Calculated properties

Calculations on the reaction SiF(SH)(g) + e⁻ → SiF(g) + SH⁺(g) + 2e⁻ with r²SCAN-D4//ωB97X-D3(BJ) (remark: not checked against measurements) yield a thermochemical threshold energy at 0 K of 14.10 eV.